Calculated properties

Q: What does DFT (r2SCAN) give for yttrium hafnate (Y₂Hf₂O₇) (space group P2₁, monoclinic)?
A: The density is 7.75 g/cm³, the energy above competing phases is 68 meV/atom and the cohesive energy is 7.51 eV/atom.

Task: estimate the DFT-PBE result for Hf₂RuAl₃ (space group R3̄m, rhombohedral).
Answer: density 8.82 g/cm³, energy above competing phases -5 meV/atom, cohesive energy 5.54 eV/atom and states at Fermi level 0.89 per eV per atom